First-principles data

Nb3Cl8 (space group P-3m1), sheet, 3 layers | PBE+D3(BJ) | mean distance to the closest neighbouring atom: 2.473 Å | distance between the outermost atomic planes: 15.74 Å | average interlayer distance d: 6.131 Å
Fe2Pt3Ni (001) surface (space group P2/m), 19.8 Å film | GGA-PBE | mean distance to the closest neighbouring atom: 2.652 Å | slab thickness between the outermost nuclei: 17.51 Å | shortest interatomic distance: 2.625 Å
In2Al3P4As (11-20) surface (space group R3m), 6.0 Å film | GGA-PBEsol | mean distance to the closest neighbouring atom: 2.388 Å | slab thickness between the outermost nuclei: 4.633 Å | shortest interatomic distance: 2.319 Å
Ge3C (11-20) surface (space group R3m), 3.7 Å film | GGA-PBE | mean distance to the closest neighbouring atom: 2.034 Å | slab thickness between the outermost nuclei: 3.061 Å | shortest interatomic distance: 1.880 Å
Ca2SeTe (11-20) surface (space group R3m), 4.7 Å film | r²SCAN | mean distance to the closest neighbouring atom: 2.798 Å | slab thickness between the outermost nuclei: 3.012 Å | shortest interatomic distance: 2.735 Å
BiSbSeTe2 (space group P2_1/m), 2D form, 2 layers | PBE+D3(BJ) | mean distance to the closest neighbouring atom: 2.897 Å | distance between the outermost atomic planes: 17.48 Å | average interlayer distance d: 9.909 Å
TiNbB2 (space group Amm2), (010) surface, 6.5 Å film | r²SCAN | mean distance to the closest neighbouring atom: 2.034 Å | slab thickness between the outermost nuclei: 4.823 Å | shortest interatomic distance: 1.747 Å
BaLi2GeS4 (space group I-42m), (100) surface, 10.0 Å film | r²SCAN | mean distance to the closest neighbouring atom: 2.393 Å | slab thickness between the outermost nuclei: 9.359 Å | shortest interatomic distance: 2.193 Å
BaCuGaP2 (space group I-4m2), (100) surface, 5.9 Å film | GGA-PBE | mean distance to the closest neighbouring atom: 2.500 Å | slab thickness between the outermost nuclei: 4.560 Å | shortest interatomic distance: 2.277 Å
NaCrSe2, thin film exposing the (11-20) face, about 8 Å thick (on the ordered crystal's own axes), with Ag for the outermost Na | GGA-PBE | mean distance to the closest neighbouring atom: 2.524 Å | distance between the outermost atomic planes: 5.877 Å | nearest-neighbour distance from a substitution site to the rest of the slab: 2.635 Å
A-type yttrium oxide (0001) surface, 11.6 Å film | r²SCAN | mean distance to the closest neighbouring atom: 2.273 Å | slab thickness between the outermost nuclei: 10.04 Å | shortest interatomic distance: 2.197 Å
Sc3Al2N5 (space group I4/mmm), (110) surface, 6.5 Å film | GGA-PBEsol | mean distance to the closest neighbouring atom: 2.061 Å | slab thickness between the outermost nuclei: 4.400 Å | shortest interatomic distance: 1.947 Å
MnCoAlSi (110) surface (space group F-43m), 4.0 Å film | GGA-PBEsol (remark: doubtful) | mean distance to the closest neighbouring atom: 2.377 Å | slab thickness between the outermost nuclei: 2.571 Å | shortest interatomic distance: 2.326 Å
Ta2Co (101) surface (space group I4/mcm), 9.7 Å film | GGA-PBE | mean distance to the closest neighbouring atom: 2.520 Å | slab thickness between the outermost nuclei: 8.086 Å | shortest interatomic distance: 2.420 Å
tetragonal Bi2Pd (100) surface, 6.7 Å film | GGA-PBE | mean distance to the closest neighbouring atom: 2.831 Å | slab thickness between the outermost nuclei: 5.080 Å | shortest interatomic distance: 2.787 Å
MgZn3O4 (010) surface (space group Amm2), 11.7 Å film | GGA-PBEsol | mean distance to the closest neighbouring atom: 1.909 Å | slab thickness between the outermost nuclei: 10.75 Å | shortest interatomic distance: 1.849 Å